DFT results

Within PBE+D3(BJ), orthorhombic ordered Ge0.5Si0.5O2 (Cmmm) (remark: doubtful: it includes the strain energy of another functional's geometry) is found to have an enthalpy of formation of -2.19 eV/atom.
A neutral tellurium-on-selenium antisite in a sheet of Sb2SeTe2 (35-atom supercell) was studied in DFT-PBEsol (remark: doubtful), where its electron affinity χ equals 4.58 eV.
Within DFT-r2SCAN, antimony on the germanium site in tetragonal GeCS4 (I-4) (1 out of 5) is found to have a unit-cell parameter a of 5.447 Å, a lattice parameter c of 8.250 Å, a ⟨d⟩ from the doped site to its 4 NNs of 2.547 Å and a change in cell volume per atom of 3.220 %.
Within DFT-PBE, monoclinic LaY5Nb2O14 (C2/m) (remark: doubtful: it includes the strain energy of another functional's geometry) is found to have an enthalpy of formation of -3.37 eV/atom.
Within PBE+D3(BJ), a neutral molybdenum vacancy defect (site 1 of 2) in monoclinic WMo2S6 (Cm) (27-atom supercell) is found to have an average outward displacement of the defect's nearest neighbors of -0.012 Å and a maximum change in position of a host atom of 0.093 Å.
Within rev-vdW-DF2, the 2H-carborundum(10-10) surface (P63mc) (H-terminated 13.3 Å slab) is found to have an electron affinity χ of 2.39 eV.
Within MACE-MPA-0 (machine-learned potential), tetragonal Ni3Zn2Al (P4/mmm) is found to have a C44 of 108.8 GPa.
Within rev-vdW-DF2, WMoTe4 (Pmn21) is found to have an enthalpy of formation of -0.16 eV/atom.